Ca3CoIn3Sn2 intermetallic [P-62m], neutral Sn-on-Ca antisite (Sn_Ca), 27-site supercell | r²SCAN | average outward displacement of the defect's nearest neighbors: -0.085 Å | maximum atomic displacement in the host lattice: 0.459 Å